Within HSE06, Mg3NiO4 (magnesium nickel oxide) (space group Pm-3m) is found to have a calculated energy gap of 5.09 eV.
Ca2OsH6 (calcium osmium hydride) (space group Fm-3m) was studied in HSE06, where its calculated energy gap equals 4.00 eV.